Calculated properties

Ir3GaC (space group Pm-3m) | MACE-MPA-0 (machine-learned potential) | formation energy from the elements: 0.22 eV atom⁻¹